Simulation summary

According to r2SCAN, the (20-3) surface of Na2Sr4(O2)5 (C2/m) has an E_vac − E_VBM of 4.53 eV.
According to r2SCAN+rVV10, the (100) surface of Ag4PbMg13In2Te20 (P1) has a surface energy of 0.44 J/m^2.
At the HSE06 level, AlVO(PO4) (C2/c, no. 15) shows a net magnetic moment μ of 0.00 Bohr magnetons per atom.
According to r2SCAN, lead aluminum oxide (Pb2Al3O6) (C2/c, no. 15) has an E_f of -2.45 eV/atom.
At the r2SCAN level, Zr2SnGe2Te (Cmcm) shows an E_f of -0.64 eV/atom.
According to the study of doping limits (r2SCAN, against HSE06's band edges), scandium selenide (Sc2Se3) (Fddd, no. 70) has an E_CBM − E_pin for n-type doping of -0.74 eV and a p-type doping limit above the VBM of 0.16 eV.
At the r2SCAN+rVV10 level, lead lanthanum vanadium sulfide (Pb8La4V5S22) (P-1, no. 2) shows a mean atomic volume of 22.6 Å^3/atom.
According to r2SCAN, Ba3Bi4O12 (Im-3m) has an E_f of -1.74 eV/atom.
At the r2SCAN+rVV10 level, rubidium chloride (Rb2Cl) (P-3m1, no. 164) shows a volumetric mass density of 2.20 g/cc, a crystal binding energy relative to isolated atoms of 2.45 eV/atom and a D(EF) of 0.287 per eV per atom.
According to r2SCAN+rVV10, a neutral Te vacancy in Na16Hg3Te8 (I4/mmm) (Te-rich) has a defect formation enthalpy ΔHf of 3.67 eV.
According to HSE06+D3, Nb2Mo3S8Cl2 (R3m, no. 160) has a calculated Eg^dir of 1.22 eV and a volumetric mass density of 5.16 g/cc.
At the r2SCAN+U level, γ-Co2SiO4 (remark: the magnetic order is undecided) shows a site magnetic moment (max.) of 2.62 μ_B, a net magnetization of 1.03 T and a ferromagnetic stabilization energy relative to the lowest competing magnetic order of 0.0 meV per magnetic atom. Experimentally, Co2SiO4 (Pnma) has an ordered moment of 3.9 μB (for Co, 4.2 K, Co1 (4a) site, neutron diffraction).
At the r2SCAN+U level, cesium chromium oxide (Cs2CrO4) (C2/m, no. 12) shows an incompressibility of 23 GPa.
At the r2SCAN level, an interstitial H atom (H_i) in LuScPd intermetallic (Pnma, no. 62) shows a binding energy Eb of one inserted H atom of 0.68 eV, a ΔV on adding one H atom of 1.1 Å^3 and a ΔM_tot of the cell on adding one H atom of 0.00 μ_B.
According to r2SCAN, CdAl4As4S (R3m) has a volumetric mass density of 3.94 g/cc, a decomposition energy ΔEd (compound minus competing phases) of -11 meV atom⁻¹ and a crystal binding energy relative to isolated atoms of 3.66 eV/atom.
According to r2SCAN, MgZrRh2 intermetallic (Fm-3m, no. 225) has a calculated band-gap energy of 0.00 eV.
At the r2SCAN+rVV10 level, tantalum antimonide (Ta2Sb) (P4/nmm, no. 129) shows an E_f of -0.12 eV/atom.
At the r2SCAN level, La2AlP3 (Pnma) shows an E_f of -1.42 eV/atom.
According to r2SCAN, Li7TlAg32F40 (P4) has a net magnetic moment μ of 0.00 Bohr magnetons per atom.
According to r2SCAN, potassium tin chloride (K3SnCl5) (P21/c, no. 14) has a calculated Eg^dir of 4.21 eV and a calculated band gap including spin-orbit coupling of 4.10 eV.
According to r2SCAN+rVV10, strontium zinc arsenide (SrZn2As2) (P-3m1, no. 164) has a net magnetic moment μ of 0.00 Bohr magnetons per atom.
At the r2SCAN level, rubidium rhodium tin oxide (Rb3Rh3Sn4O14) (P1, no. 1) shows a mean atomic volume of 16.6 Å^3/atom.
According to HSE06, BaPdCl4 (Cmc21) has a net magnetic moment μ of 0.00 Bohr magnetons per atom.
According to r2SCAN, neodymium aluminum zirconium nitride (Nd23Al6Zr5N24) (P-3m1, no. 164) has an E_f of -1.42 eV/atom.